DFT results

compound & system & functional & remark & result \\
\hline
4H-SiC(000$\bar{1}$) (top C atoms each bonded to one H) after replacing 6.1 H/nm² with I & reaction H(surface) + 1/2 I2(g) → I(surface) + 1/2 H2(g), 0.98 nm² cell & RPBE//r2SCAN+rVV10 & r2SCAN+rVV10 missed its lab check on metals; on the hexagonally stacked one of this polytype's two terraces & mean differential reaction energy over the range from zero to this coverage 1.23 eV \\
initially bare Ru(10-10), after adsorbing 13.1 F per nm² & reaction F(g) → F(surface), 0.92 nm² cell & RPBE//r2SCAN+rVV10 & r2SCAN+rVV10 missed its lab check; r2SCAN+rVV10's magnetism here may be an artefact & mean differential reaction energy over the range from zero to this coverage -3.57 eV \\
rearranged form of fluorinated α-Al2O3(1-102), with terminal F and bridging F, after replacing 4.9 O per nm² by 2 F each & reaction O(surface) + 2 HF(g) → 2 F(surface) + H2O(g), 1.22 nm² cell & RPA@PBEsol//r2SCAN+rVV10 & not checked against measurements; a rebuilt layer, which a real surface needn't reach & mean differential reaction energy over the range from zero to this coverage -1.53 eV \\
W(110) precovered with 0.5 ML O in threefold hollow sites (2×1), with 3.5 Cl/nm² then adsorbed & reaction HCl(g) → Cl(surface) + 1/2 H2(g), 1.13 nm² cell & r2SCAN+rVV10 & this method missed its lab check & mean differential reaction energy over the range from zero to this coverage -1.69 eV \\
initially bare GaAs(110), after adsorbing 13.3 O per nm² & reaction 1/2 O2(g) → O(surface), 1.35 nm² cell & r2SCAN+rVV10 & this method missed its lab check on metals; a rebuilt layer, which a real surface needn't reach & mean differential reaction energy over the range from zero to this coverage -2.56 eV; mean reaction energy between 8.9 nm⁻² and this coverage -2.49 eV \\
originally bare rutile-type GeO$_2$(110) slab with 0.9 O nm⁻² removed and 2 Cl added in place of each & reaction O(surface) + Cl2(g) → 2 Cl(surface) + 1/2 O2(g), 1.07 nm² cell & RPBE//r2SCAN+rVV10 & not checked against measurements; sensitive to the slab's thickness & mean differential reaction energy over the range from zero to this coverage 0.10 eV \\
rearranged form of amorphous SiO2 with free OH, after adsorbing 4.1 HCl per nm² & reaction HCl(g) → HCl(surface, split or whole), 1.45 nm² cell & RPBE//r2SCAN+rVV10 & not checked against measurements; a rebuilt layer, which a real surface needn't reach; its edge-sharing tetrahedra may be unusually reactive; one patch of a glass that a learned potential made & mean differential reaction energy over the range from zero to this coverage -0.61 eV; mean reaction energy between 2.8 nm⁻² and this coverage -0.06 eV \\
Ir(111), with a quarter layer of O in fcc hollows (2×2), after adsorbing 3.9 F per nm² & reaction F(g) → F(surface), 1.02 nm² cell & r2SCAN+rVV10 & this method missed its lab check & mean differential reaction energy over the range from zero to this coverage -3.57 eV \\